DFT results

- Cl₃Hg₃N (Pm, monoclinic): HISS+SOC mean atomic volume 25 A^3/atom
- N₃Ti₂W₂ (I4/mmm, tetragonal): PET-OMat-S (machine-learned potential) mean atomic volume 11 A^3/atom
- CdMgS₃Zn (Cm, monoclinic): r²SCAN mean atomic volume 22 A^3/atom
- Ti2TaW3 (P3m1): MACE-MPA-0 (machine-learned potential) mean atomic volume 16 A^3/atom